Computed values

| compound | functional | remark | Mo-C distance in the transition state (breaking bond) [Å] | magnitude of the transition state's imaginary frequency (rigid slab) [cm-1] | net Bader charge on the adsorbate in the transition state [e] | zero-point correction to the forward barrier [eV] |
|---|---|---|---|---|---|---|
| reaction MoCp2Cl* → MoCpCl* + (Cp)* on Mo(110) | rev-vdW-DF2 | further bonds break past the saddle | 3.06 | 51 | -1.52 | 0.10 |